DFT results

[DFT-LDA] ordered In₀.₅Ga₀.₅Sb(110) slab (Pmc2₁), 11.6 Å thick layer: E_vac − E_VBM = 4.66 eV